r²SCAN gives Hf4Co4Si7 in I4/mmm a Hf 5d contribution to N(E_F) in states per eV per Hf atom of 0.46, a Co 3d contribution to N(E_F) in states per eV per Co atom of 0.53 and a Si 3p contribution to N(E_F) in states per eV per Si atom of 0.12.
r²SCAN gives SrMg3Ir in Pm-3m, No. 221 a Sr 4d contribution to N(E_F) in states per eV per Sr atom of 0.86 and an Ir 5d contribution to N(E_F) in states per eV per Ir atom of 0.14.
r²SCAN predicts that Y8P3NTe4 in R-3m, No. 166 has an Y 4d contribution to N(E_F) in states per eV per Y atom of 0.61, a P 3p contribution to N(E_F) in states per eV per P atom of 0.064, a N 2p contribution to N(E_F) in states per eV per N atom of 0.053, a Te 5s contribution to N(E_F) in states per eV per Te atom of 0.005 and a Te 5p contribution to N(E_F) in states per eV per Te atom of 0.083.
r²SCAN gives Ti2IrPdAl2 in P-6m2, No. 187 a Ti 3d contribution to N(E_F) in states per eV per Ti atom of 1.30, an Ir 5d contribution to N(E_F) in states per eV per Ir atom of 0.45, a Pd 4d contribution to N(E_F) in states per eV per Pd atom of 0.22 and an Al 3p contribution to N(E_F) in states per eV per Al atom of 0.39.
r²SCAN predicts that Hf6ZnAl in P4/mmm, No. 123 has a Hf 5d contribution to N(E_F) in states per eV per Hf atom of 0.98, a Zn 3d contribution to N(E_F) in states per eV per Zn atom of 0.016 and an Al 3p contribution to N(E_F) in states per eV per Al atom of 0.17.
r²SCAN gives Hf2MoPt in Fm-3m, No. 225 a Hf 5d contribution to N(E_F) in states per eV per Hf atom of 0.26, a Mo 4d contribution to N(E_F) in states per eV per Mo atom of 0.24 and a Pt 5d contribution to N(E_F) in states per eV per Pt atom of 0.30.
r²SCAN predicts that Au6ZnAl in P-6m2, No. 187 has an Au 5d contribution to N(E_F) in states per eV per Au atom of 0.088, a Zn 3d contribution to N(E_F) in states per eV per Zn atom of 0.004 and an Al 3p contribution to N(E_F) in states per eV per Al atom of 0.40.
r²SCAN gives RhCu2Au in P4/mmm, No. 123 a Rh 4d contribution to N(E_F) in states per eV per Rh atom of 1.93, a Cu 3d contribution to N(E_F) in states per eV per Cu atom of 0.38 and an Au 5d contribution to N(E_F) in states per eV per Au atom of 0.086.
r²SCAN gives LiRh3Cd4 in I4/mmm, No. 139 a Rh 4d contribution to N(E_F) in states per eV per Rh atom of 0.51 and a Cd 4d contribution to N(E_F) in states per eV per Cd atom of 0.015.
r²SCAN predicts that Ca3Co4Sn4 in I-43m has a Ca 3d contribution to N(E_F) in states per eV per Ca atom of 0.35, a Co 3d contribution to N(E_F) in states per eV per Co atom of 1.30, a Sn 5s contribution to N(E_F) in states per eV per Sn atom of 0.025 and a Sn 5p contribution to N(E_F) in states per eV per Sn atom of 0.44.
r²SCAN gives Zr3Co7Cu2 in R-3m, No. 166 a Zr 4d contribution to N(E_F) in states per eV per Zr atom of 0.62, a Co 3d contribution to N(E_F) in states per eV per Co atom of 0.55 and a Cu 3d contribution to N(E_F) in states per eV per Cu atom of 0.082.
r²SCAN+rVV10 gives Rb2U3Po6 in C2/m a U 6d contribution to N(E_F) in states per eV per U atom of 0.16, a U 5f contribution to N(E_F) in states per eV per U atom of 1.08 and a Po 6p contribution to N(E_F) in states per eV per Po atom of 0.15.
r²SCAN gives NiPd2B in Pmma, No. 51 a Ni 3d contribution to N(E_F) in states per eV per Ni atom of 0.55, a Pd 4d contribution to N(E_F) in states per eV per Pd atom of 0.37 and a B 2p contribution to N(E_F) in states per eV per B atom of 0.19.
r²SCAN predicts that Mg5Pd3Zn in P63/mcm, No. 193 has a Pd 4d contribution to N(E_F) in states per eV per Pd atom of 0.15 and a Zn 3d contribution to N(E_F) in states per eV per Zn atom of 0.006.
r²SCAN predicts that ScRuZn2 in I4/mmm, No. 139 has a Sc 3d contribution to N(E_F) in states per eV per Sc atom of 0.25, a Ru 4d contribution to N(E_F) in states per eV per Ru atom of 0.57 and a Zn 3d contribution to N(E_F) in states per eV per Zn atom of 0.006.
r²SCAN gives Ti8PtSn2 in C2/m a Ti 3d contribution to N(E_F) in states per eV per Ti atom of 0.99, a Pt 5d contribution to N(E_F) in states per eV per Pt atom of 0.27, a Sn 5s contribution to N(E_F) in states per eV per Sn atom of 0.024 and a Sn 5p contribution to N(E_F) in states per eV per Sn atom of 0.16.
r²SCAN predicts that ZrPd6Ag in P4/mmm has a Zr 4d contribution to N(E_F) in states per eV per Zr atom of 0.35, a Pd 4d contribution to N(E_F) in states per eV per Pd atom of 0.61 and an Ag 4d contribution to N(E_F) in states per eV per Ag atom of 0.11.
r²SCAN gives Ni5Al3Ge2 in Cmcm a Ni 3d contribution to N(E_F) in states per eV per Ni atom of 0.41, an Al 3p contribution to N(E_F) in states per eV per Al atom of 0.19, a Ge 4s contribution to N(E_F) in states per eV per Ge atom of 0.029 and a Ge 4p contribution to N(E_F) in states per eV per Ge atom of 0.22.
r²SCAN predicts that YSc2In in P4/mmm, No. 123 has an Y 4d contribution to N(E_F) in states per eV per Y atom of 0.66, a Sc 3d contribution to N(E_F) in states per eV per Sc atom of 1.00, an In 5s contribution to N(E_F) in states per eV per In atom of 0.004 and an In 5p contribution to N(E_F) in states per eV per In atom of 0.17.
r²SCAN predicts that Ni2Pt9In in P4/mmm, No. 123 has a Ni 3d contribution to N(E_F) in states per eV per Ni atom of 1.72, a Pt 5d contribution to N(E_F) in states per eV per Pt atom of 0.93, an In 5s contribution to N(E_F) in states per eV per In atom of 0.11 and an In 5p contribution to N(E_F) in states per eV per In atom of 0.12.
r²SCAN predicts that ordered Ba0.5Ca0.5Al2 in P-3m1, No. 164 has a Ba 5d contribution to N(E_F) in states per eV per Ba atom of 0.52, a Ca 3d contribution to N(E_F) in states per eV per Ca atom of 0.42 and an Al 3p contribution to N(E_F) in states per eV per Al atom of 0.38.
r²SCAN predicts that YRh3Cu2 in P6/mmm, No. 191 has an Y 4d contribution to N(E_F) in states per eV per Y atom of 0.20, a Rh 4d contribution to N(E_F) in states per eV per Rh atom of 1.27 and a Cu 3d contribution to N(E_F) in states per eV per Cu atom of 0.32.
r²SCAN predicts that ordered Ta0.5Nb0.5Zn in P4/mmm, No. 123 has a Ta 5d contribution to N(E_F) in states per eV per Ta atom of 0.73, a Nb 4d contribution to N(E_F) in states per eV per Nb atom of 0.66 and a Zn 3d contribution to N(E_F) in states per eV per Zn atom of 0.014.
r²SCAN+rVV10 predicts that Sn4TeSe3 in Pm has a Sn 5s contribution to N(E_F) in states per eV per Sn atom of 0.001, a Sn 5p contribution to N(E_F) in states per eV per Sn atom of 0.007, a Te 5s contribution to N(E_F) in states per eV per Te atom of 0.001, a Te 5p contribution to N(E_F) in states per eV per Te atom of 0.003 and a Se 4p contribution to N(E_F) in states per eV per Se atom of 0.002.
r²SCAN predicts that CaLaPdSi3 in Fmmm, No. 69 has a Ca 3d contribution to N(E_F) in states per eV per Ca atom of 0.15, a La 5d contribution to N(E_F) in states per eV per La atom of 0.27, a La 4f contribution to N(E_F) in states per eV per La atom of 0.045, a Pd 4d contribution to N(E_F) in states per eV per Pd atom of 0.062 and a Si 3p contribution to N(E_F) in states per eV per Si atom of 0.16.
r²SCAN gives Hf3Fe2In3 in P-62m a Hf 5d contribution to N(E_F) in states per eV per Hf atom of 0.43, a Fe 3d contribution to N(E_F) in states per eV per Fe atom of 0.57, an In 5s contribution to N(E_F) in states per eV per In atom of 0.024 and an In 5p contribution to N(E_F) in states per eV per In atom of 0.17.
r²SCAN gives ScPd6Ag in P4/mmm, No. 123 a Sc 3d contribution to N(E_F) in states per eV per Sc atom of 0.26, a Pd 4d contribution to N(E_F) in states per eV per Pd atom of 0.87 and an Ag 4d contribution to N(E_F) in states per eV per Ag atom of 0.10.
r²SCAN predicts that Mg2Pd9Sn in P4/mmm, No. 123 has a Pd 4d contribution to N(E_F) in states per eV per Pd atom of 0.92, a Sn 5s contribution to N(E_F) in states per eV per Sn atom of 0.15 and a Sn 5p contribution to N(E_F) in states per eV per Sn atom of 0.22.
r²SCAN gives Sc4RuPt2 in R-3m, No. 166 a Sc 3d contribution to N(E_F) in states per eV per Sc atom of 0.47, a Ru 4d contribution to N(E_F) in states per eV per Ru atom of 0.17 and a Pt 5d contribution to N(E_F) in states per eV per Pt atom of 0.062.
r²SCAN predicts that SrCuAl2 in R3m, No. 160 has a Sr 4d contribution to N(E_F) in states per eV per Sr atom of 0.51, a Cu 3d contribution to N(E_F) in states per eV per Cu atom of 0.067 and an Al 3p contribution to N(E_F) in states per eV per Al atom of 0.37.
r²SCAN gives NiSi in Pmmn, No. 59 a Ni 3d contribution to N(E_F) in states per eV per Ni atom of 0.26 and a Si 3p contribution to N(E_F) in states per eV per Si atom of 0.16.
r²SCAN predicts that Fe4Co in C2/m, No. 12 has a Fe 3d contribution to N(E_F) in states per eV per Fe atom of 0.41 and a Co 3d contribution to N(E_F) in states per eV per Co atom of 0.18.